DFT results

A neutral Se-site vacancy (V(Se)) in Se5Sn2Sr3 (space group P1) (at the Se-rich extreme) was studied in r2SCAN+rVV10, where its defect formation enthalpy ΔH_f equals 2.8 eV. Mo2RuTi2 (space group R-3m) was studied in DFT-r2SCAN, where its average vacancy-set energy equals 3.21 eV. Experiment gives S3Y2 (P21/m) a formation enthalpy of -1180 kJ/mol (298 K). S3Y2 (space group R-3m) was studied in r2SCAN+D4, where its formation energy from the elements equals -2.3 eV/atom. The (0001) surface of LiNi16Si24Te8 (space group R-3m) (slab: large) was studied in learned potential, on a structure that it relaxed and DFT didn't, where its E_ads(H) from an ML potential on its own relaxed geometry without DFT relaxation equals 0.86 eV. When Ag2MoO4 (Fd-3m) is measured, the formation enthalpy is -200.5 kcal/mol (298 K). Within DFT-r2SCAN, Ag2MoO4 (space group Fd-3m) is found to have a formation energy from the elements of -1.3 eV/atom. HfMnO3 (space group R-3) was studied in r2SCAN+U+rVV10, where its volume per atom equals 12 Å3/atom. Within DFT-HSE06, La3BiTe3 (space group P213) is found to have a calculated minimum direct energy gap of 0.99 eV. LaOsRuSi2 (space group I-4m2) was studied in DFT-PBEsol, where its formation energy from the elements equals -0.8 eV/atom. Within the study of adsorption in HSE06 (starting from r2SCAN's structures), the (001) surface of ScHf2CN2 (space group P4/nmm) is found to have a HSE06 adsorption energy of H of -0.08 eV. Co3Pt (space group Amm2) was studied in DFT-r2SCAN, where its mass density equals 12.86 g/cm^3, its formation energy with respect to competing phases equals 64 meV atom⁻¹, its E_coh equals 5.02 eV/atom and its density of states at the Fermi level equals 0.73 per eV per atom. Within DFT-r2SCAN, Al4CuGe2Na2Pt (space group P4/nmm) is found to have a bulk modulus K of 55 GPa. Within DFT-r2SCAN, interstitial H in Ir3Si2 (space group P-3m1) is found to have a binding energy (BE) of one additional H atom of -0.80 eV, a relaxation volume Ω_rel of an interstitial hydrogen atom of 2.2 Å3 and a difference in total cell magnetic moment (with minus without one interstitial H atom) of 0.00 μ_B. HfTe (space group I41md) was studied in r2SCAN+rVV10, where its bulk modulus K equals 114 GPa. Within band alignment (HSE06, as a correction to r2SCAN+rVV10), the (001) surface of O4Pb2Sn (space group Pbam) (atoms: as cut, against: water) is found to have a HSE06 driving force for photocatalytic H₂ evolution at pH 7 of 1.44 eV, an OER driving force of photogenerated holes at pH 7 from HSE06 of 0.47 eV and a HSE06 minimum band-edge margin for overall water splitting at neutral pH of 0.47 eV. The (150) surface of NNiTh2 (space group Cmcm) (nonmagnetic calculation) was studied in DFT (LDA), where its γ_surf equals 1.4 J/m2. RuW5N6 (space group I4/mmm) was studied in DFT-r2SCAN, where its volume per atom equals 11 Å3/atom. K2O3Re (space group Immm) was studied in DFT-HSE06, where its calculated band gap E_g equals 1.9 eV. Hf8N (space group P2/m) was studied in DFT-r2SCAN, where its mass density equals 13.18 g/cm^3, its formation energy with respect to competing phases equals 12 meV atom⁻¹, its E_coh equals 6.65 eV/atom and its density of states at the Fermi level equals 0.50 per eV per atom. The (0001) surface of BiGa3Ni3 (space group P-3m1) (nonmagnetic calculation) was studied in DFT-r2SCAN, where its γ_surf equals 0.1 J/m2. Within DFT-r2SCAN, Al2CoCu (space group P4/mmm) is found to have a mass density of 6.03 g/cm^3, a formation energy with respect to competing phases of -9 meV atom⁻¹, an E_coh of 4.35 eV/atom and a density of states at the Fermi level of 0.24 per eV per atom. Within DFT-r2SCAN, the (11-23) surface of HfRu4Sc2Ta (space group R-3m) is found to have a work function φ of 3.7 eV. Within DFT-r2SCAN, Ni6Sc3Si2 (space group Im-3m) is found to have a magnetic moment per atom of 0.0 μ_B/atom. The (10-13) surface of CuLaSi (space group P63/mmc) was studied in DFT-r2SCAN, where its work function φ equals 3.0 eV. Within r2SCAN+rVV10, the (110) surface of KBaSb (space group F-43m) (remark: a learned potential puts a cut that couldn't be used 0.05 J/m² lower) is found to have a semilocal IP of 3.44 eV and a depth of the conduction band minimum below the vacuum level in semilocal DFT of 1.90 eV.